Computed values

Crystal & System & Theory & Remark & Result \\
\hline
α-cristobalite SiO2(101) with 4.9 single silanols per nm² & band of the C-C stretch of CH bonded to two C and Hf (mixed with the bend of CH bonded to two C and Hf; C-C stretch of CH3 bonded to C; the highest in wavenumber of 3 such; 2 modes per cell) at the reacting site after the step O-H* + Hf(MeCp)2Me(OMe) → O-Hf(MeCp)2Me* + MeOH, 1.6 nm² cell & rev-vdW-DF2 & the product may have lower forms & mean bond distance of the stretching bonds 1.423 Å \\
otherwise H-passivated (111) surface of Si & band of the Ge-H stretch of GeH bonded to three Si (one mode per cell) at the reacting site before the step Cl* + H* → HCl(g) (at two neighbouring top atoms (Ge-Cl and Ge-H)), 1.2 nm² cell & rev-vdW-DF2 & - & mean bond distance of the stretching bonds 1.553 Å \\
pristine Mo(110) slab & band of the symmetric C-H stretch of CH3 bonded to C (2 modes per cell) at the reacting site after the step SiH3(NiPr2) → SiH3* + NiPr2*, 1.1 nm² cell & rev-vdW-DF2 & the product may have lower forms & mean bond distance of the stretching bonds 1.102 Å \\
Ru(0001) with hcp-site O at one-quarter-monolayer coverage in a (2×2) arrangement & band of the symmetric Ru-O stretch of O bonded to In and three Ru (mixed with the O-In stretch of In bonded to two C and O; one mode per cell) at the reacting site after the step InMe3 → InMe2* + Me*, 1.0 nm² cell & DFT-PBEsol & another conformer than in r2SCAN+rVV10; the product may have lower forms & mean bond distance of the stretching bonds 2.069 Å \\
β-Si3N4(0001) with 6.0 NH2 and 6.0 NH per nm² & band of the antisymmetric N-H stretch of hydrogen-bonded NH2 bonded to Si (one mode per cell) at the reacting site after the step N-H* + Ru(EtCp)(dmpd) → N-Ru(EtCp)* + Hdmpd (dmpd = 2,4-dimethylpentadienyl), 1.5 nm² cell & rev-vdW-DF2 & the product may have lower forms & mean bond distance of the stretching bonds 1.021 Å \\
amorphous InGaZnO4 surface with 6.9 OH groups per nm² & band of the O-H stretch of OH bonded to Ga and Si (one mode per cell) at the reacting site after the step O-SiH2(NHtBu)* + H2O → O-SiH2(OH)* + tBuNH2 (earlier: SiH2(NHtBu)2 binds at O-H and loses NHtBu as tBuNH2), 1.2 nm² cell & r²SCAN+rVV10 & one small patch, and a learned potential made the glass; the product may have lower forms & mean bond distance of the stretching bonds 0.969 Å; bond-projected interatomic force constant in Cartesian coordinates 46.5 eV/Å² \\
hydroxylated monoclinic HfO2(-111), with 2.3 terminal OH and 2.3 bridging OH per nm² & band of the O-H stretch of hydrogen-bonded OH bonded to two Hf (the 2nd highest in wavenumber of 3 such; one mode per cell) at the reacting site after the step O-H* + TiCl4 → O-TiCl3* + HCl, 1.3 nm² cell & rev-vdW-DF2 & the product may have lower forms & mean bond distance of the stretching bonds 1.005 Å \\
Ge(100)-2×1 saturated with one SH and one H per dimer (SH groups aligned on one side of the row) & band of the S-H stretch of SH bonded to Ge (one mode per cell) at the reacting site before the step S-H* + HfCl4 → S-HfCl3* + HCl, 1.3 nm² cell & DFT-PBEsol & - & mean bond distance of the stretching bonds 1.358 Å \\